Calculated properties

| Compound | Case | Functional | Remark | log10 of the uptake rate ratio, TiSi2(001) versus SiO2, 150 °C | log10 of the uptake rate ratio, TiSi2(001) versus SiO2, 250 °C |
|---|---|---|---|---|---|
| clean C54-TiSi2(001) relative to a-SiO2 with a surface coverage of 4.1 OH nm⁻² | initial uptake of HfCl4 after the inhibitor (dimethylamino)trimethylsilane (100 Pa; a full layer wherever it stays), precursor partial pressure 10 Pa | transition-state theory on r2SCAN+rVV10 (no better than guessing on published processes) | this method missed its lab check on sticking probabilities; first steps on ideal surfaces, not a film's selectivity; one patch of a glass that a learned potential made; the slab has a lower form; this approach missed its lab check on selectivity; uptake on SiO2 may be too high; uptake on TiSi2(001) is rough | 13.7 | 11.9 |